DFT results

LaGaB₂O₆ (space group R3̄) | DFT (PBEsol) | mean electron mass 1.46 electron masses
Ca₂MgSi₂S₇ (space group P4̄2₁m) | r2SCAN meta-GGA | mean electron mass 0.61 electron masses